Simulation summary

Within r²SCAN+rVV10, the band of the antisymmetric Si-O stretch of O bonded to two Si (one mode per cell) at the reacting site before the step O-SiMe3* + Sn(NMe2)4 → O-Sn(NMe2)3* + SiMe3(NMe2) (earlier: SiMe3(NMe2) binds at O-H and loses NMe2 as HNMe2) on α-cristobalite SiO2(101) with a single-silanol density of 4.9 nm⁻² (1.6 nm² surface cell) (remark: such values missed their lab check in r2SCAN+rVV10) is found to have a harmonic frequency of 1085 1/cm and a harmonic frequency ω of the deuterated analog (D for H) of 1085 1/cm.